First-principles data

According to LAK + Boltzmann transport with a constant mean free path, A15 Mo$_{3}$Ge (relaxed using the r2SCAN functional) (remark: not checked against measurements) has a [ρ(B) − ρ(0)]/ρ(0) (orbital, B ⊥ J, mean of three axes, Bλ = 100 T nm) of 2.1 %, a [ρ(B) − ρ(0)]/ρ(0) (orbital, B ⊥ J, mean of three axes, Bλ = 1000 T nm) of 37 %, a longitudinal orbital MR ratio [ρ(B) − ρ(0)]/ρ(0) at Bℓ = 100 T nm, three-axis mean of 0.31 % and a longitudinal orbital MR ratio [ρ(B) − ρ(0)]/ρ(0) at Bℓ = 1000 T nm, three-axis mean of 3.1 %.

At the r²SCAN on r²SCAN+rVV10 geometries level, a C atom (in C12H33HfN4; bonded to 2 H, N and C; C-N 1.46 Å, C-C 1.53 Å; one of 3 alike) of reacted Hf(NEtMe)4 (turned into C12H33HfN4 (with H from the slab, on O)) on SiO$_{2}$ (amorphous, 4.1 surface OH per nm²) (0.69 nm⁻² coverage) (remark: one small patch, and a learned potential made the glass; the surface is metastable, as it has a lower form; other products may be lower) shows a C Bader charge (ground state) of 0.34 e, a Bader charge on C in the core-hole state, including the charge of the hole of -0.73 e, an increase in the adsorbate's Bader electron population with the core hole (an overestimate of the charge transfer) of 0.07 and a full span of initial-state C 1s XPS shifts within the set of like atoms (highest − lowest) of 0.18 eV.

According to r²SCAN+rVV10, anatase TiO$_{2}$:Mg (1 Mg replacing Ti, 1 O vacancy, 16-formula-unit cell) (lowest-energy ordering sampled, stress-free Pm structure) (remark: not checked against measurements) has a Mg-site ECoN of 4.9, a largest Mg displacement magnitude u$_{max}$ from ideal positions of 0.19 Å and a largest O displacement magnitude u$_{max}$ from ideal positions of 0.64 Å.

At the DFT (r2SCAN) level, a Zn atom (neighbours O at 1.85, 1.96, 2.09 and 2.13 Å; nearest metal Zn at 2.80 Å; 5.38 Å from the defect) at an O vacancy (charge +1; the missing O was bonded to 4 Zn; nearest metals Zn at 1.8 Å, Zn at 1.9 Å, Zn at 2.0 Å, Zn at 2.4 Å and Zn at 3.1 Å) in amorphous Ga-Zn oxide (Ga:Zn = 1:5) (remark: not checked against measurements; a learned potential made the glass; the isotropic part lacks core polarization; this form is never the stable one in HSE06) shows a ⁶⁷Zn Fermi contact coupling constant of 12.1 MHz, a ⁶⁷Zn hyperfine principal value (smallest in magnitude) of 11.3 MHz, a principal value of A(⁶⁷Zn) with the second-largest magnitude of 11.6 MHz and a principal ⁶⁷Zn hyperfine coupling constant of largest magnitude of 13.5 MHz.